Calculated properties

crystal; system; functional; result
gaseous SeBr⁺; triplet, cation of: selenium monobromide; ωB97X-D3(BJ); selenium–bromine distance 2.158 angstrom
gaseous SeBr; -; PBE0-D3(BJ); "central-atom-to-ligand Se-Br distance 2.261 angstrom; q(Se) of the central atom, IAO 0.04 e; q(Se) of the central atom from Bader analysis 0.16 e"